Calculations on tricarbonyl(trimethylenemethane)ruthenium adsorbed on a full inhibitor layer of benzaldehyde (bound by benzaldehyde → benzaldehyde*; 2.2 per nm²), less one molecule per cell, on bare TiN(100) slab (1.78 nm² cell, gas at 10 Pa) with transition-state theory on r²SCAN+rVV10 (remark: not checked against measurements; with estimated vibrations) yield a log10 of the equilibrium fractional coverage by the intact molecule, ignoring reactions (250 °C) of -5.1.

With transition-state theory on r²SCAN+rVV10, we obtain for (cyclopentadienyl)tris(dimethylamido)hafnium adsorbed on a full inhibitor layer of butanoic acid (bound by nPrCOOH → C4H7O2* + ½ H2; 6.1 per nm²), less one molecule per cell, on bare copper(111) (1.48 nm² cell, gas at 10 Pa) (remark: not checked against measurements; with estimated vibrations) a log10 of the equilibrium fractional coverage by the intact molecule, ignoring reactions (250 °C) of -10.3.

Calculations on the reaction [C4H7O2]* + Ru(tmm)(CO)3 → [C4H7O2]Ru(tmm)(CO)2* + CO (Ru(tmm)(CO)3 = tricarbonyl(trimethylenemethane)ruthenium) at a full inhibitor layer of butanoic acid (bound by nPrCOOH → C4H7O2* + ½ H2; 6.3 per nm²), less one molecule per cell, on bare ruthenium(0001) (1.57 nm² cell, gas at 10 Pa) with transition-state theory on optB88-vdW//r²SCAN+rVV10 (remark: not checked against measurements; from a constrained structure, not a true saddle; the final products' energy is unknown; with estimated vibrations) yield a log10 of the net rate per site in s⁻¹, ignoring competing reactions (150 °C) of -57.8, a log10 of the net rate per site in s⁻¹, ignoring competing reactions (250 °C) of -47.0 and a log10 of the net rate per site in s⁻¹, ignoring competing reactions (350 °C) of -39.6.

With rev-vdW-DF2//r²SCAN+rVV10, we obtain for the reaction [C6H6N]* + GaMe3 → Me* + [C6H6N]GaMe2 (GaMe3 = trimethylgallium) at a full inhibitor layer of aniline (bound by aniline + OH* → C6H6N* + H2O; 4.2 per nm²), less one molecule per cell, on a-HfO2 with a surface OH coverage of 6.7 per nm² (1.19 nm² cell) (remark: not checked against measurements; one patch of a glass that a learned potential made) a reaction energy (from the separated reactants to the separated products) of 0.93 eV.

With transition-state theory on r²SCAN+rVV10, we obtain for the reaction O-[C3H9Si]* + Hf(NMe2)4 → O-Hf(NMe2)3* + [C3H9Si]NMe2 (Hf(NMe2)4 = tetrakis(dimethylamido)hafnium) at a full inhibitor layer of (dimethylamino)trimethylsilane (bound by SiMe3(NMe2) → SiC3H9* + C2H6N*; 1.2 per nm²) on (110) face of tungsten with a half monolayer of atomic oxygen adsorbed in threefold hollow positions (2×1 periodicity) (1.70 nm² cell, gas at 10 Pa) (remark: not checked against measurements; from a constrained structure, not a true saddle; with estimated vibrations) a log10 of the prefactor of the reaction from the adsorbed state in s⁻¹ (250 °C) of 8.1.

Calculations on the reaction O-H* + MoO2Cl2 → O-MoO2Cl* + HCl at a full inhibitor layer of butanethiol (bound by BuSH + OH* → C4H9S* + H2O; 5.7 per nm²), less one molecule per cell, on wurtzite CoO(0001) with 5.7 bridging OH per nm² (a model of cobalt's native oxide) (1.40 nm² cell, gas at 10 Pa) with transition-state theory on optB88-vdW//r²SCAN+rVV10 (remark: not checked against measurements; from a constrained structure, not a true saddle; its electronic state is in doubt; the top may be a constrained point on the way into the layer; this method nearly closes the oxide's gap; with estimated vibrations) yield a Arrhenius activation energy of the reaction from the adsorbed state (400 °C) of 0.22 eV, a log10 of the rate constant of the reaction from the adsorbed state in s⁻¹ (400 °C) of 10.6 and a log10 of the reaction probability per collision (400 °C) of -1.9.

With r²SCAN+rVV10, we obtain for the reaction [C4H12O3Si]* + Mo(CO)6 → [C4H12O3Si]Mo(CO)5* + CO at a full inhibitor layer of butyltrihydroxysilane (bound by Si(nBu)(OH)3 → SiC4H11O3* + ½ H2; 5.2 per nm²), less one molecule per cell, on bare Mo(110) (1.54 nm² cell) (remark: not checked against measurements; from a constrained structure, not a true saddle; the reference layer relaxed to a lower form) a transition-state energy (relative to the separated reactants) of 4.50 eV and an activation barrier (from the adsorbed state) of 4.97 eV.

With transition-state theory on rev-vdW-DF2//r²SCAN+rVV10, we obtain for trihydrido(trimethylamine)aluminium adsorbed on a-SiO2 with a surface OH coverage of 4.1 per nm² (1.45 nm² cell) (remark: not checked against measurements; one patch of a glass that a learned potential made; the slab has a lower form) a Arrhenius activation energy of molecular desorption (250 °C) of 1.01 eV, a log10 of the rate constant of molecular desorption in s⁻¹ (150 °C) of 4.8, a log10 of the rate constant of molecular desorption in s⁻¹ (250 °C) of 7.1, a log10 of the rate constant of molecular desorption in s⁻¹ (350 °C) of 8.6 and a log10 of the rate constant of molecular desorption in s⁻¹ (450 °C) of 9.7.

Calculations on the reaction C5H13O3Si* + H2 → C5H14O3Si + H* at a full inhibitor layer of trimethoxy(propyl)silane (bound by Si(nPr)(OMe)3 + H* → SiC5H13O2* + CH4O; 2.0 per nm²) on amorphous WO3 with 4.1 × 10¹⁴ OH/cm² (model of W native oxide) (1.46 nm² cell) with rev-vdW-DF2//r²SCAN+rVV10 (remark: r2SCAN+rVV10 missed its lab check on layers' densities and losses; one patch of a glass that a learned potential made; the reference surface relaxed to a lower form) yield a transition-state energy (relative to the separated reactants) of 1.98 eV, a reaction energy (from the separated reactants to the adsorbed products) of 1.45 eV, a reaction energy (from the separated reactants to the separated products) of 2.12 eV and a desorption energy of the gaseous product of 0.67 eV.

Calculations on tricarbonyl(trimethylenemethane)ruthenium adsorbed on a full inhibitor layer of aniline (bound by aniline → aniline*; 0.9 per nm²) on amorphous Al2O3 surface with 7.2 F atoms per nm² (1.11 nm² cell) with rev-vdW-DF2//r²SCAN+rVV10 (remark: not checked against measurements; one patch of a glass that a learned potential made; the slab has a lower form) yield a molecular adsorption energy (negative if bound) of -0.55 eV.

Calculations on the reaction [C6H5N]H* + Hf(NMe2)4 → [C6H5N]Hf(NMe2)3* + HNMe2 (Hf(NMe2)4 = tetrakis(dimethylamido)hafnium) at a full inhibitor layer of aniline (bound by aniline + OH* → C6H6N* + H2O; 3.3 per nm²), less one molecule per cell, on hydroxylated hexagonal La2O3(0001) (10.0 OH/nm²) (1.20 nm² cell, gas at 10 Pa) with transition-state theory on ωB97M-V//r²SCAN+rVV10 (remark: not checked against measurements; the slab has a lower form; the surface has many forms, and lower ones may exist; with estimated vibrations) yield a Arrhenius activation energy of the reaction from the adsorbed state (250 °C) of 1.27 eV, a log10 of the rate constant of the reaction from the adsorbed state in s⁻¹ (250 °C) of -1.6, a log10 of the reverse rate constant in s⁻¹ (250 °C) of 12.4 and a log10 of the reaction probability per collision (250 °C) of -11.7.

With HSE06-D3(BJ)//r²SCAN+rVV10, we obtain for the reaction O-H* + Hf(NMe2)4 → O-Hf(NMe2)3* + HNMe2 (Hf(NMe2)4 = tetrakis(dimethylamido)hafnium) at a full inhibitor layer of (dimethylamino)trimethylsilane (bound by SiMe3(NMe2) + H* → SiC3H9* + C2H7N; 2.3 per nm²) on rutile SnO2(110) bearing 4.7 on-top (terminal) OH and 4.7 bridging OH per square nanometre (1.29 nm² cell) (remark: not checked against measurements; from a constrained structure, not a true saddle; may be too low, as electrons probably enter the slab's coarsely sampled conduction band; sensitive to the slab's thickness) a transition-state energy (relative to the separated reactants) of 1.79 eV and an activation barrier (from the adsorbed state) of 2.41 eV.

Calculations on the reaction MoCl5 → MoCl4* + Cl* at a full inhibitor layer of butanethiol (bound by BuSH + OH* → C4H9S* + H2O; 3.8 per nm²), less one molecule per cell, on OH-terminated disordered RuO2 layer on Ru(0001) at 3.8 OH/nm², modelling native ruthenium oxide (1.57 nm² cell, gas at 10 Pa) with transition-state theory on rev-vdW-DF2//r²SCAN+rVV10 (remark: not checked against measurements; from a constrained structure, not a true saddle; its electronic state is in doubt; one patch of a glass that a learned potential made; the adsorbed precursor is ionized, so this holds only at about one per cell; the reference layer relaxed to a lower form; the top may be a constrained point on the way into the layer; with estimated vibrations) yield a log10 of the rate constant of the reaction from the adsorbed state in s⁻¹ (400 °C) of 9.4.

Calculations on the initial uptake of trichloro(cyclopentadienyl)hafnium with no inhibitor on disordered RuO2 layer with 3.8 OH per nm² on Ru(0001), modelling ruthenium's native oxide, vs. non-crystalline SiO2 with 4.1 OH per nm² (precursor at 10 Pa) with transition-state theory on rev-vdW-DF2//r²SCAN+rVV10 (no better than guessing on published processes) (remark: this method missed its lab check on sticking probabilities; first steps on ideal surfaces, not a film's selectivity; one patch of a glass that a learned potential made; the slab has a lower form; this approach missed its lab check on selectivity; uptake on SiO2 may be too low; uptake on oxidised Ru may be too high) yield a log10 of the uptake rate on oxidised Ru over that on SiO2 (150 °C) of 2.2, a log10 of the uptake rate on oxidised Ru over that on SiO2 (250 °C) of 2.8 and a log10 of the uptake rate on oxidised Ru over that on SiO2 (350 °C) of 2.7.

Calculations on the reaction Ru(EtCp)* + H2 → RuH(EtCp)* + H* (with that H on an atom that held the fragment) on amorphous Ta2O5 with 4.7 OH per nm², carrying the product of O-H* + Ru(EtCp)(NC4H4) → O-Ru(EtCp)* + pyrrole (1.27 nm² cell, gas at 10 Pa) with transition-state theory on optB88-vdW//r²SCAN+rVV10 (remark: not checked against measurements; one patch of a glass that a learned potential made; the slab has a lower form; with estimated vibrations) yield a log10 of the rate constant of the reaction from the adsorbed state in s⁻¹ (250 °C) of 0.5.

Calculations on the reaction [C8H17O3P]H* + HfCl4 → [C8H17O3P]HfCl3* + HCl at a full inhibitor layer of octylphosphonic acid (bound by OctPO3H2 + NH2* → PC8H18O3* + NH3; 4.3 per nm²), less one molecule per cell, on amorphous Si3N4 film surface with NH2 and NH site densities of 4.3 and 4.3 nm⁻², respectively (1.16 nm² cell) with rev-vdW-DF2//r²SCAN+rVV10 (remark: not checked against measurements; from a constrained structure, not a true saddle; its edge-sharing tetrahedra may be unusually reactive; one patch of a glass that a learned potential made; the reference layer relaxed to a lower form; the slab has a lower form; the top may be a constrained point on the way into the layer) yield a transition-state energy (relative to the separated reactants) of -0.05 eV.